O6SnSr2Zr (space group I4/m, #87) by PBE+SOC -> theoretical electronic band gap 4.23 eV